First-principles data

compound & space group & case & functional & theoretical direct band gap [eV] \\
\hline
TlAu3O6 & C2/m & freestanding sheet, 2 layers & MS-B86bl & 2.084 \\
Tl2Cu2SnSe4 & Fmm2 & - & HSE06 & 0.942 \\